Simulation summary

- Pb7SnSe8 (Fm-3m, #225), +1% biaxial (001) strain at constant perpendicular cell length: r2SCAN-L computed bandgap energy 0.34 eV
- NiCu6Al (P4/mmm, #123): DFT (r2SCAN) formation energy from the elements -0.09 eV/atom
- ZrPdSi (Pnma, #62), at p = 2 GPa: HISS average volume per atom 16.0 Å³ per atom
- Ti4PtS10 (C2/m, #12): hybrid DFT (HSE06) computed min. direct gap 1.002 eV